Calculations on Ti₃MoRuCo (P4mm, no. 99) (+1% isotropic strain within the (001) plane) with MACE-MPA-0 (machine-learned potential) yield a V/N of 14.7 Å³/atom.